Simulation summary

* cubic Rb₂Pb₂Te₃ (space group I2₁3, #199): HSE06 calculated band gap 1.71 eV
* monoclinic ScRh₁₆Pt₇ (space group Cm, #8), (112̄) surface: r2SCAN surface energy 2.37 J/m²